DFT results

We ran DFT (PBEsol) on Be1 Co3 Si4 [P4/mmm, #123] (remark: the magnetic order is undecided) and found that its site magnetic moment (max.) is 0.16 μ_B, its magnetization is 0.02 T, its Fermi-level spin polarization magnitude is 6 % and its FM stabilisation energy against the most favourable competing order is 0.0 meV per magnetic atom.